First-principles data

- La4Al3FeO12 (space group Im-3m): DFT-PBE ρ 6.617 g/cm³, mean nearest-neighbour (NN) spacing 2.059 Å
- Ni2GeSi (space group Pmn21): DFT-PBEsol ρ 7.264 g/cm³, mean nearest-neighbour (NN) spacing 2.296 Å, length of lattice vector a 3.353 Å, b 5.279 Å, unit-cell edge length c 5.634 Å, mean bond length between the Ni site and its 10 nearest neighbours 2.508 Å